Simulation summary

[r2SCAN+rVV10] wurtzite ZnO alloyed with Cd at 8.33% of the cation sites, (0001) film, -3% biaxial strain, one Zn₄₄Cd₄O₄₈ SQS, single-domain: clamped-ion piezoelectric coefficient e33 = -0.73 C/m², e33^int = 1.75 C/m², clamped-ion elastic stiffness C33 = 356 GPa
[HISS] ferroelectric orthorhombic hafnium(IV) oxide, substitutional Sr impurity at the Hf site, net spin moment: 1 μB for charge -1, 0 μB for charge -2 (remark: one charge is never the lowest (negative U); such values missed their lab check): relaxation energy in charge state -1, from the equilibrium geometry of charge state -2 = 1.43 eV, S (q = -1, from the q = -2 geometry) = 40, effective mode energy in charge state -1, one-dimensional -1/-2 configuration coordinate = 31 meV, relaxation energy in charge state -2, from the equilibrium geometry of charge state -1 = 1.75 eV, S (q = -2, from the q = -1 geometry) = 49, effective mode energy in charge state -2, one-dimensional -1/-2 configuration coordinate = 32 meV